Simulation summary

When HgCu$_2$GeSe$_2$Te$_2$ (#42) is calculated with DFT (PBEsol), the density of states within about 0.2 eV of the Fermi level is 0.098 states/eV per atom, the shear modulus (Hill average) is 21.70 GPa, the Young's modulus (Hill average) is 57.99 GPa, the Poisson's ratio (Hill average) is 0.336, the longitudinal speed of sound in a polycrystal is 3.632 km/s and the transverse speed of sound in a polycrystal is 1.804 km/s.

When NiCoHfSi$_2$ (#119) is calculated with LDA (VWN), the calculated band gap is 0.0 eV.

We ran HSE06 hybrid DFT on Ca$_2$RbO$_6$At (#148) (same cell size and shape as RbSr$_2$O$_6$At) and found that its calculated band gap is 2.8 eV.

We ran DFT-LDA on CaS3 (Aea2) and found that its mean electron effective mass is 0.58 electron masses.

We ran r²SCAN+D3(BJ) on PbZr$_2$GeS$_6$Se$_2$ (#8) (at p = 6 GPa) and found that its lowest optical phonon at the zone centre (negative if imaginary) is 46.70 cm⁻¹.

When Hg$_2$Mg$_2$Se$_3$Te (#160) (same cell size and shape as Cd$_2$Hg$_2$Se$_3$Te) is calculated with HSE06 hybrid DFT, the calculated smallest direct gap is 0.765 eV.

We ran DFT-LDA on α-PbO2-type tin(IV) oxide (#60) and found that its lowest optical phonon at the zone centre (negative if imaginary) is 138.3 cm⁻¹.

We ran DFT (PBEsol) on Sc$_2$PbGeO$_6$ (#146) and found that its elastic constant C13 is 100.7 GPa, its elastic constant C33 is 220.2 GPa, its elastic constant C44 is 53.65 GPa, its Poisson's ratio (Hill average) is 0.328, its longitudinal speed of sound in a polycrystal is 6.088 km/s and its transverse speed of sound in a polycrystal is 3.081 km/s.